Computed values

fcc Cu Σ5(210)[001] symmetric tilt grain boundary with substitutional Cl, Cl at one atom per 0.14 nm² of GB, loading along the GB normal at 0 K, no Poisson relaxation, 30-site bicrystal cell, narrowest dimension 3.6 Å, GB separation 12 Å, strain from clean bicrystal length L$_0$, σ > 0 in tension by r²SCAN (remark: not fully relaxed) → normal stress σ at a strain of 25.5% 5.8 GPa, normal stress σ at a strain of 27% 6.0 GPa